We ran r²SCAN on an ordered alloy with Ga substituting for 1 of 16 Ge atoms in germanium (Ge) [Fd-3m] (neutral Ge15Ga supercell, space group F-43m, (111)[11-2] shear, all other stress components relaxed) and found that its strain normal to the plane (at 21% shear strain) is 0.0 %, its strain normal to the plane (at 24.5% shear strain) is 0.0 %, its strain normal to the plane (at 28% shear strain) is -0.1 %, its strain normal to the plane (at 31.5% shear strain) is -0.3 % and its strain normal to the plane (at 35% shear strain) is -0.3 %.
When adjacent carbon substituents on two sulfur sites of the same plane in free-standing monolayer 2H-WS2 is calculated with rev-vdW-DF2 (remark: not checked against measurements), the formation energy when neutral (from graphite and α-S) is 7.26 eV.
We ran optB88-vdW//rev-vdW-DF2 on Si3H8(a) → SiH3SiHSiH3(a) + H(a) on Si-terminated Mo3Si(110) predosed to a coverage of 14.8 F atoms/nm² (supercell area of 1.35 nm²) (remark: not checked against measurements; the surface itself rearranges; the layer rearranges into a lower form than its reference; it may split as it lands; may include a further rebuilding of the surface) and found that its reaction energy (each species adsorbed separately) is 0.35 eV.
When Sb on Zn's site in MgZnSe2 [P-4m2] (an ordered alloy) is calculated with r²SCAN+rVV10 with HSE06 band edges, the highest stable charge is 2 e and the lowest stable charge is -1 e.
When the protonolysis reaction SiHCl2N(CH3)2(g) + HCl(g) → SiCl3N(CH3)2(g) + H2(g) is calculated with ωB97X-D3(BJ), the reaction entropy at 298 K and 1 bar is -31.5 J/(mol K) and the zero-point contribution to the reaction enthalpy is -9.4 kJ/mol.
We ran r²SCAN+rVV10 on polar orthorhombic (Pca21) HfO2 with Sc on 12.5% of the cation sites and Mo on 6.25% of the cation sites (zero stress, one Hf26Sc4Mo2O64 special quasirandom structure (SQS)) and found that its effective coordination number of O is 3.3 and its mean bond length of O is 2.105 Å.
We ran r²SCAN+rVV10 on the band of the Si-O stretch of O bonded to Mo and Si (mixed with the Mo-O stretch of O bonded to Mo and Si; one mode per cell) at the reacting site after the step O-MoCl4* + NH3 → O-MoCl3(NH2)* + HCl (earlier: MoCl5 binds at O-H and loses Cl as HCl) on α-cristobalite SiO2(101) with 4.9 single silanols per nm² (1.6 nm² cell) (remark: such values missed their lab check in r2SCAN+rVV10; the product may have lower forms) and found that its harmonic wavenumber is 970 cm-1 and its harmonic wavenumber with D in place of H is 969 cm-1.
When H3O⁺-mediated hydrolytic rupture of the Ti–N bond of the oxidized titanium nitride surface model Ti(OH)3-NHTi(OH)3 in aqueous acid (hydrolysis in 1 M etchant with 3 extra explicit solvent waters) is calculated with LC-ωPBE-D3(BJ)/SMD//B3LYP-D4 (remark: this method missed its lab check; the change with temperature is unreliable; rough, as its top isn't a saddle; the metal has fewer neighbors than in many solids, so may react far more easily than its film; the metal may hold too few waters; ωB97M-V's barriers on metals are below measured ones; forms with a further bridge, which can be much lower, were left out), the log10 of the Eyring rate per bond in s⁻¹ (80 °C, 1 mol/L of etchant) is 8.5 and the log10 of the Eyring rate per bond in s⁻¹ (160 °C, 1 mol/L of etchant) is 9.4.
We ran RPBE on r²SCAN geometries on interstitially incorporated Pd in amorphous Ta50N32O18 (atom relaxed after insertion at the largest voids, unweighted mean over sites) (remark: not checked against measurements; a learned potential made the glass; the glass settled further at some sites) and found that its solution energy (against bulk Pd) is 1.13 eV.
When the aqueous equilibrium [Ce(C6H4O2)2(H2O)4]⁻ ⇌ [Ce(C6H4O2)2(OH)(H2O)]²⁻ + 2 H2O + H⁺ (ligand, in any protonation state: catecholate) is calculated with r²SCAN-D4/SMD//B3LYP-D4 with 12 explicit outer waters (remark: the same calculation in ωB97M-V/SMD missed its lab check; the method's mean absolute error on like measurements is 2.6 log units; Ce's f orbital was held fixed, which can move it by several kJ/mol), the pKa at 25 °C is 11.1.
We ran optB88-vdW//rev-vdW-DF2 on the dissociation of adsorbed CH3OH to adsorbed CH2OH and H on Ir(111) with 1.9 preadsorbed acetylacetonate ligands per nm² (1.61 nm² cell, acac: acetylacetonate) (remark: the same calculation in rev-vdW-DF2 missed its lab check on clean surfaces' barriers; any barrier to entering the layer is left out) and found that its energy of the transition state relative to the gas-phase reactant is -0.11 eV.
When the protonolysis reaction Sn(NH2)2Cl2(g) + NH3(g) → Sn(NH2)3Cl(g) + HCl(g) is calculated with ωB97X-D3(BJ), the reaction entropy at 298 K and 1 bar is -3.4 J/(mol K) and the zero-point contribution to the reaction enthalpy is -9.0 kJ/mol.
We ran r²SCAN on Co_Ti in antiferrodistortive strontium titanate (total magnetic moment 4 μB for q = -1 and 3 μB for q = -2) (remark: the spin is unsure; a lower electronic state was found; depends on the cell's size; may include a distortion of the host itself; such values missed their lab check) and found that its relaxation energy (charge -1, from the geometry of charge -2) is 0.71 eV, its Huang Rhys factor (charge -1, from the geometry of charge -2) is 15, its effective phonon energy (charge -1, along the -1/-2 configuration coordinate) is 34 meV, its relaxation energy (charge -2, from the geometry of charge -1) is 0.78 eV, its Huang Rhys factor (charge -2, from the geometry of charge -1) is 16 and its effective phonon energy (charge -2, along the -1/-2 configuration coordinate) is 37 meV.
We ran LC-ωPBE-D3(BJ)/SMD//B3LYP-D4 on the Si(NH2)2(OH)-NHSiH3 + H2O reaction in aqueous solution (Si–N cleavage, silicon nitride cluster model) (no added explicit waters, c(etchant) = 1 mol dm⁻³, via an associative pathway) (remark: this method missed its lab check; the change with temperature is unreliable; probably overstates the barrier, as another protonated group would leave first; ωB97M-V's Si-N barriers are far below those from measured etch rates) and found that its log10 of the Eyring rate per bond in s⁻¹ (80 °C, in pure water) is -1.8 and its log10 of the Eyring rate per bond in s⁻¹ (160 °C, in pure water) is 0.1.
When F at an interstitial site in amorphous Ga-Zn oxide (Ga:Zn = 1:5 at. ratio) (mean over 4 sites with 3 Zn around the defect's anion) is calculated with HSE (remark: a learned potential made the glass; not checked against measurements; a lower hop is often missed; one hop doesn't show how mobile it is), the lowest single-hop barrier (charge -1, F moves to another place) is 0.67 eV.
When P at an Ta site in a-Ta50N32O18 (site-averaged) is calculated with r²SCAN (remark: not checked against measurements; a learned potential made the glass; other atoms move most in some hops; only 2 sites gave a value; sites were chosen for an easy hop of the host's atom), the barrier to hop into a neighbouring Ta vacancy is 2.17 eV.
We ran PBEsol on HSE06 geometries on Ag_Si in zinc-blende SiGe (an ordered alloy, charge -1, spin 1, about C3v symmetry, nucleus: Si with 4 Ge at 2.37 to 2.41 Å, 3.9 Å from the atom with the most spin, mean of 3 alike) (remark: the ground state is unsure) and found that its net spin on the atom (in its Voronoi cell) is 0.016 electrons.
When tetragonal P42/nmc HfO2 in which N replaces 1.56% and H replaces 1.56% of the anions (Hf32O62NH cell at its equilibrium lattice parameters) is calculated with HSE (remark: not checked against measurements), the mean optical permittivity is 4.53.
We ran r²SCAN on nitrogen on the oxygen site near the interface of a-Al2O3 on a-InGaZnO4 (interface 2, depth 1.8 Å into a-InGaZnO4, CN(In) = 2, CN(Zn) = 2) (remark: one site in one model; a metastable level in HSE06; the glass itself may hold the carrier; the same calculation in HSE06 missed its lab check) and found that its transition level above valence band of amorphous InGaZnO4 (+1/0) is 0.54 eV and its transition level above valence band of amorphous InGaZnO4 (0/-1) is 0.82 eV.
We ran LAK on r²SCAN geometries on an O atom (bonded to 3 Zn; 3.14 Å from the defect) at an O vacancy (charge +2; the missing O was bonded to 1 Ga and 3 Zn; nearest metals Zn at 2.0 Å, Zn at 2.5 Å, Zn at 2.8 Å, Zn at 2.8 Å and Ga at 3.0 Å) in amorphous InGaZnO_x (In/Ga/Zn molar ratio 1/3/6) (remark: such values missed their lab check; a learned potential made the glass; includes a lasting rearrangement of the glass) and found that its quadrupole coupling C_Q of ¹⁷O is 4.96 MHz.
We ran optB88-vdW//PBE0-D3(BJ) on the gas-phase reaction Ir2Cl6 → 2 IrCl3 (remark: not checked against measurements; an entropy counts only the lowest spin's states; a ground state's spin is unsure) and found that its dissociation enthalpy at 298 K is 247.4 kJ/mol.
We ran r²SCAN molecular dynamics on one impact of a neutral 35 eV Ar atom on β-phase Si3N4(0001), clean and reconstructed (incidence 0° from the normal, target 0.1 Å from the outermost atom, N, straight path 0.10 Å from N at the top and 1.47 Å from Si located 0.6 Å below the top, T_slab = 0 K, depth counted down from the host's highest atom, negative above) (remark: the slab is thin for this impact; one trajectory, not a mean) and found that its depth of the projectile (at 1 fs) is -3.37 Å, its depth of the projectile (at 6 fs) is -2.72 Å, its depth of the projectile (at 11 fs) is -2.08 Å, its depth of the projectile (at 16.1 fs) is -1.47 Å, its depth of the projectile (at 17.2 fs) is -1.35 Å and its depth of the projectile (at 23.2 fs) is -0.80 Å.
When the reaction Al(N(CH3)2)2(MeCp)* → Al(N(CH3)2)2* + (MeCp)* on Al-terminated D023-ZrAl3(110) is calculated with RPBE//rev-vdW-DF2 (remark: this method puts whole depositions too far uphill), the reaction energy (each species adsorbed separately) is -0.70 eV.
When Ru(C2H5)Cp(CO)2 adsorbed on Ru(10-15) precovered with 8.9 CO per nm² (1.69 nm² cell) is calculated with rev-vdW-DF2 (remark: this method missed its lab check on clean surfaces), the adsorption energy (negative if bound) is -2.35 eV.
We ran rev-vdW-DF2 on an ordered monolayer of the alcohol C4H10O (R-OH → RO* + ½ H2, R = butyl) on unmodified nickel (111) (5.5 molecules/nm², 2 per cell) (remark: not checked against measurements; uncertain by about 0.2 μB) and found that its change in the ferromagnetic slab's spin moment on coating is 0.1 μB per molecule.
When gaseous TaO2Cl (name: chlorodioxotantalum) is calculated with binary-encounter-Bethe (BEB) theory on G0W0 levels//ωB97X-D3(BJ) (remark: not checked against measurements), the electron-impact ionization rate coefficient (Maxwellian electrons, kT = 2 eV) is 1.8e-16 m³/s, the electron-impact ionization rate coefficient (Maxwellian electrons, kT = 3 eV) is 1.8e-15 m³/s, the electron-impact ionization rate coefficient (Maxwellian electrons, kT = 5 eV) is 1.3e-14 m³/s and the electron-impact ionization rate coefficient (Maxwellian electrons, kT = 10 eV) is 7.3e-14 m³/s.
When Tc_Zr in baddeleyite (zirconia) (charge +2, spin 1/2, about C1 symmetry, nucleus: O with 1 Tc at 1.81 Å and 2 Zr at 2.27 to 2.28 Å, 1.81 Å from the atom with the most spin) is calculated with r²SCAN on HSE06 geometries (remark: in a test radical the isotropic part was over 25% off the all-electron value), the isotropic ¹⁷O hyperfine coupling a is -2.59 MHz and the axial ¹⁷O hyperfine coupling b (A∥ = a + 2b) is -12.4 MHz.
When Zn in place of Ga at the 180° domain wall on (21-30) in wurtzite GaN (an IDB* with a kink every 2½ cells, whose step moves those kinks, charge -1, one defect per 87 Å² of wall) is calculated with PBEsol on r²SCAN+rVV10 geometries (remark: not checked against measurements; uncorrected for its images' field, which can attract the wall), the barrier for the wall to step through the defect (easier direction) is 1.036 eV, the barrier for the wall to step through the defect (harder direction) is 1.039 eV, the highest overall climb for the wall to pass the defect (easier direction) is 1.198 eV and the highest overall climb for the wall to pass the defect (harder direction) is 1.237 eV.
When vacancy-mediated Nb diffusion in nickel monoaluminide (NiAl) [Pm-3m] (substitutional on the Ni site, paired with V_Ni) is calculated with PBEsol on r²SCAN geometries (remark: the same calculation in r2SCAN missed its lab check; an upper bound), the activation energy of diffusion at a fixed vacancy concentration is 2.51 eV.
When the gas-phase abstraction Rh(EtCp)(cod) + CH3 → Rh(cyclo[CH2CH2CHCHCH2CHCHCH])(EtCp) + CH4 (cod: 1,5-cyclooctadiene) is calculated with transition-state theory with Eckart tunneling on ωB97M-V//ωB97X-D3(BJ) (remark: not checked against measurements), the log10 of the reaction probability per collision (100 °C, high-pressure limit) is -8.4, the log10 of the reaction probability per collision (200 °C, high-pressure limit) is -7.7, the log10 of the reaction probability per collision (300 °C, high-pressure limit) is -7.1 and the log10 of the reaction probability per collision (400 °C, high-pressure limit) is -6.7.
When the reaction of ZrF4(g) with 2 Si2Cl6(g) and 6 H2(g) to give ZrSi2(s), 2 SiF2(g) and 12 HCl(g) is calculated with optB88-vdW//rev-vdW-DF2 (remark: this method missed its lab check, putting depositions too far uphill), the electronic reaction energy is 12.01 eV, the reaction free energy with each gas at 1 bar (200 °C) is 8.19 eV, the reaction free energy with each gas at 1 bar (300 °C) is 7.42 eV and the reaction free energy with each gas at 1 bar (400 °C) is 6.67 eV.
We ran DD-r²SCAN on Te on Si's site next to a vacancy of Si in 3C-SiC [F-43m] (in the lowest form on its migration path) (remark: a rival form or path lies close; not checked against measurements) and found that its relaxation volume (charge +1, Fermi level at the valence band top) is -1.7 Å³ and its relaxation volume (charge +1, Fermi level at the conduction band bottom) is -2.0 Å³.